Calculated properties

[optB88-vdW on rev-vdW-DF2 geometries] bare (111)-oriented copper surface, ordered monolayer of the phosphonic acid C4H11O3P (R-PO(OH)2 → RPO3* + H2, R = butyl), 3.64 molecules per nm², 1 per cell (remark: not checked against measurements; noisy by about 0.05 eV): work function of the uncoated surface = 5.08 eV